First-principles data

CH3CH2OH on PF3-precovered Ru(0001) (2.9 PF3/nm²), A = 1.02 nm²
functional: rev-vdW-DF2
shortest adsorbate-to-substrate O–Ru bond distance: 2.25 angstrom
maximum C–H bond distance in the adsorbate: 1.11 angstrom
r(C–C) within the adsorbate: 1.51 angstrom
intramolecular C–O bond length of the adsorbed species: 1.47 angstrom
intramolecular O–H bond length of the adsorbed species: 0.98 angstrom